Simulation summary

Crystal, Space group, System, Method, Average DOS within approximately ±0.2 eV of the Fermi level [states/eV per atom]
Mg2LuWO6, R3, -, r2SCAN+rVV10, 0.782
TaPt2S2Se4, P3m1, "uniaxial strain ∥ [11-20]: +2%, transverse dimensions constant", MS-B86bl, 0.256